According to r2SCAN+SOC, TaTi3V6Cu2 (R3m) (remark: doubtful: it includes the strain energy of another functional's geometry) has a formation energy referenced to the R-3m phases of Ti2V3Cu and Ta2V3Cu of 3.640 meV/atom.